The recoil ejection of N from the surface of rearranged form of bare β-Si3N4(0001) (11.79 eV primary knock-on atom N, 0.46 Å deeper than the outermost atom, 3 N–Si bonds to the slab, directed along the normal toward vacuum, 1.50 nm² cell, 0 K, one simulation) was studied in r2SCAN molecular dynamics, where its vertical rise Δz of N at 4.33 fs equals 0.54 Å, its vertical rise Δz of N at 9.3 fs equals 1.07 Å, its vertical rise Δz of N at 14.44 fs equals 1.50 Å, its vertical rise Δz of N at 22.12 fs equals 2.00 Å, its vertical rise Δz of N at 33.04 fs equals 2.53 Å and its vertical rise Δz of N at 48.13 fs equals 3.05 Å.